{"formula": "BeZn3S4", "sg": "I-42m", "case": "(100) surface, 5.2 Å film", "xc": "r2SCAN+rVV10", "IP [eV]": 6.42}
{"formula": "TiRh5Ga4", "sg": "P4/mmm", "case": "(110) surface, 8.3 Å film", "xc": "HISS", "WF [eV]": 4.78}
{"formula": "AuGaN2Zr4", "sg": "P-6m2, No. 187", "xc": "PET-OMAD-S (machine-learned potential)", "formation energy per atom [eV per atom]": -1.27}
{"formula": "CoIn2", "sg": "I4/mcm", "case": "(101) surface, 4.2 Å film", "xc": "DFT (r2SCAN)", "remark": "doubtful: it includes the strain energy of another functional's geometry", "surface energy γ [J m-2]": 0.87}
{"formula": "HgS2Zn", "sg": "Pna2_1, No. 33", "xc": "Stillinger-Weber (force field)", "volume per atom [Å3/atom]": 22.3}
{"formula": "LaPt2Zn4", "sg": "P4_2/mnm, No. 136", "xc": "DFT-PBEsol", "volume per atom [Å3/atom]": 17.2}
{"formula": "Na4LiI5", "sg": "Immm", "case": "(100) surface, 8.9 Å film", "xc": "hybrid DFT (HSE06)", "surface energy γ [J m-2]": 0.18}
{"formula": "Fe2Pd6Cu", "sg": "Fmmm", "case": "(100) surface, 5.8 Å film", "xc": "hybrid DFT (HSE06)", "WF [eV]": 4.65}
{"formula": "Cl6Cs2NaTb", "sg": "Fm-3m, No. 225", "experiment": "a = 10.767 Å (elpasolite (cubic K2NaAlF6 type), powder X-ray diffraction)", "xc": "DFT-PBEsol", "a-axis length [Å]": 10.68}
{"formula": "LaPdIn4", "sg": "P21/m", "case": "Cd substituting for In (6-fold site), 1 in 16", "xc": "DFT (r2SCAN)", "substitutional energy [eV]": 0.13}
{"formula": "inverse Heusler Mn2CoGe", "sg": "F-43m", "case": "Pt substituting for Co, 1 in 8", "xc": "DFT-PBEsol", "remark": "doubtful", "substitutional energy [eV]": 0.30}
{"formula": "Ag7Au4", "sg": "P-6m2, No. 187", "xc": "DFT (r2SCAN)", "DOS within ~0.4 eV of EF [states/eV per atom]": 0.275}